Calculated properties

Compound  Symmetry  System  Theory  Remark  Result
La3S4  I-43d  Br substituting for S, 1 in 16  DFT (r2SCAN)  doubtful: the average over energy may be far from the value at the Fermi level itself, and can even change the other way  near-Fermi-level density of states (DOS, window half-width ≈ 0.4 eV) 0.669 states/eV per atom
Rh-Cu compound Rh$_4$Cu$_5$  No. 139  -  HISS  -  near-Fermi-level density of states (DOS, window half-width ≈ 0.4 eV) 0.552 states/eV per atom
VIr2Co  P4/mmm  -  MS1  -  near-Fermi-level density of states (DOS, window half-width ≈ 0.4 eV) 0.562 states/eV per atom
Y5Rh2Pt  Fmmm  -  r2SCAN+SOC  -  near-Fermi-level density of states (DOS, window half-width ≈ 0.4 eV) 0.767 states/eV per atom
lithium magnesium platinum antimonide (LiMgPtSb)  No. 216  $\mathrm{Pt_{Sb}}^{×}$ defect, simulation box of 32 atoms  hybrid DFT (HSE06)  -  near-Fermi-level density of states (DOS, window half-width ≈ 0.4 eV) 0.163 states/eV per atom
zirconium palladium antimonide (Zr$_3$Pd$_4$Sb$_4$)  No. 1  $\mathrm{Zr_{i}}^{×}$ defect, simulation box of 33 atoms  DFT (r2SCAN)  -  near-Fermi-level density of states (DOS, window half-width ≈ 0.4 eV) 0.416 states/eV per atom
Yb2Ni4As3P  Amm2  -  GAM  -  near-Fermi-level density of states (DOS, window half-width ≈ 0.4 eV) 0.506 states/eV per atom; formation energy referenced to the I4/mmm phases of YbNi$_2$P$_2$ and YbNi$_2$As$_2$ 2.749 meV per atom
La-Pd compound La$_3$Pd  No. 63  -  vdW-DF2  -  near-Fermi-level density of states (DOS, window half-width ≈ 0.4 eV) 1.401 states/eV per atom